First-principles data

formula; space group; system; method; remark; result
Cr4NiGaS8; I-4m2; -; LDA; -; "density of states within about 0.4 eV of the Fermi energy 0.429 states/eV per atom; near-E_F spin polarization 60.87 %; largest on-site spin moment 2.957 μ_B"
Sr-Pd-Zn-Sn compound SrPdZnSn₂; -; (100)-oriented film, roughly 9 angstroms thick, using the ordered phase's crystallographic axes, outermost palladium atoms replaced by gold; PBEsol; -; density of states within about 0.2 eV of the Fermi energy 0.473 states/eV per atom
Au-In compound Au₂In₃; P3̄m1; -; PBEsol; -; density of states within about 0.4 eV of the Fermi energy 0.358 states/eV per atom
Mg-Sc-Ni compound Mg₂Sc₃Ni₂; Cmmm; (110) surface plane, 10.8 Å slab; vdW-DF-cx; doubtful; work function φ 2.92 eV
strontium tin selenide (SrSn₂Se₃); C2/m; bismuth at the tin position, site fraction 1/10; r²SCAN; -; "calculated widest DOS gap near the Fermi level E_F 0.486 eV; calculated ε(lowest unoccupied) − ε(highest occupied) 0.000 eV"
magnesium mercury zinc selenide (MgHg₂Zn₂Se₅); I4̄m2; beryllium at the magnesium position, site fraction 1/5; r2SCAN+D3(BJ)-ATM+SOC; doubtful: it includes the strain energy of another functional's geometry; substitution energy 1.15 eV
palladium nickel telluride (Pd₂NiTe₆); P3̄1m; (101̄0) surface plane, 11.9 Å slab; PET-OMat-S (machine-learned potential); -; surface energy σ 0.52 J m-2
NaNiAsO₄; P1̄; neutral arsenic monovacancy, 42 atoms per supercell; r2SCAN+rVV10; -; "total spin moment m_s of the cell 13 μ_B; largest on-site spin moment 1.719 μ_B"
Mg-Y-Pt-Pd compound Mg₃Y₃PtPd₂; P31m; zinc at the magnesium position, site fraction 1/9; SevenNet-l3i5 (machine-learned potential); -; substitution energy -0.05 eV
Ta-Ni-Ga compound TaNiGa; -; (110)-oriented film, ~12 Å thick, outermost Ga replaced by Sn; r2SCAN-L; -; work function φ 4.07 eV
Li3MnPt4Sn4; P-43m; -; r²SCAN; not the ground state; "density of states within about 0.4 eV of the Fermi energy 0.473 states/eV per atom; near-E_F spin polarization -7.99 %; VRH shear modulus G 21.47 GPa; Young's modulus E in the Hill approximation 59.78 GPa; largest on-site spin moment 4.159 μ_B; ΔH_mix relative to LiPtSn (F4̄3m) and MnPtSn (F4̄3m) 0.943 meV/atom"
ordered Sn₀.₄Ge₀.₆Te; Cm; (010) surface plane, 8.5 Å slab; PBEsol; -; surface energy σ 0.32 J m-2
CuBSSe; I212121; -; HSE03+SOC; -; average electron effective mass 0.40 m0
RuAl6; Cmcm; Hg substituting for Al (site 3 of 3), 1 in 24; r2SCAN+rVV10; -; density of states within about 0.4 eV of the Fermi energy 0.255 states/eV per atom
Hg₂GeSiP₄; I4̄; -; BEEF-vdW; -; mean atomic volume 22.7 A^3/atom
NaBaBO₃; C2/m; neutral barium monovacancy, 48-atom simulation cell, with respect to the elemental phases; r²SCAN; -; energy of formation 9.07 eV